compound & case & functional & remark & result \\
\hline
symmetric tilt boundary on the (11-27) plane of hcp titanium, rotation axis [1-100] & - & DFT-r2SCAN & a lower structure may exist; may depend on the cell's size & shortest titanium-titanium distance 2.49 Å \\
titanium at a Σ13 (431)[-111] symmetrical tilt grain boundary in body-centered cubic molybdenum & substituting for Mo, 3.95 solute atoms per nm² & DFT-r2SCAN & the solute's site lies off the boundary plane & shortest titanium-titanium distance 2.73 Å; nearest-neighbour Ti–Mo spacing (minimum) 2.75 Å; QTAIM (Bader) atomic charge of the Ti solute 1.08 e; additional expansion perpendicular to the boundary plane vs. the clean boundary 0.01 Å \\